Within rev-vdW-DF2//r2SCAN+rVV10, the reaction Si3H8(g) → Si3H7* + H* (dissociative adsorption) at neighbouring atoms of two dimers in one row (bare Si and bare Si) on bare Si(001)-2×1 surface (2.36 nm² surface cell) (remark: r2SCAN+rVV10 missed its lab check on barriers; other bonds change too) is found to have a reverse barrier of 3.00 eV.